{"formula": "interstitial H near the interface of amorphous HfO2 on amorphous In2O3", "case": "2.1 Å into the amorphous In2O3 from interface 2, bonded to 1 O at charge +1, bonded to 1 In at charge -1", "xc": "TASK", "remark": "one site in one model; shallow levels aren't counted", "Fermi-level-independent charge state in the band gap of amorphous In2O3 [e]": 1}